DFT results

## NbMn₂S₆ [#12], isolated sheet, number of layers: 2
rVV10 results
remark: doubtful: the cells may differ in a second way, such as a distortion that only some of them made, so their differences needn't come from the stated change
cleavage energy: 0.47 J/m^2

## TeSe2 [R-3m], sheet, 5 layers
PET-OMat-S+D3(BJ) (machine-learned potential) results
cleavage energy: 0.33 J/m^2

## In3GaTe2Se2 [Pm], sheet, 1 layer
rVV10 results
cleavage energy: 0.31 J/m^2

## Cu₂MoSe₄ [#121], isolated sheet, number of layers: 4
rVV10 results
cleavage energy: 0.44 J/m^2